First-principles data

When a nitrogen interstitial (N_i) in hexagonal GaN (charge 0, spin 1/2, about Cs symmetry, nucleus: Ga with 4 N at 1.97 to 2.07 Å, 3.41 Å from the atom with the most spin) is calculated with r2SCAN on HSE06 geometries, the ⁶⁹Ga nuclear quadrupole coupling eQV_zz/h is 16.5 MHz and the spin density integrated over the atom's Voronoi cell is -0.003 electrons.
When C on O's site next to F on O's site in beta-Ga2O3 (space group C2/m) (charge 0, spin 1/2, on the O site with 3 Ga at a mean 1.91 Å and the O site with 3 Ga at a mean 1.87 Å, about C1 symmetry, nucleus: Ga with 3 O at 1.87 to 1.91 Å and 1 C at 1.89 Å, 1.89 Å from the atom with the most spin) is calculated with r2SCAN on HSE06 geometries (remark: this charge is never the stable one), the ⁶⁹Ga nuclear quadrupole coupling eQV_zz/h is -41.2 MHz and the spin density integrated over the atom's Voronoi cell is 0.010 electrons.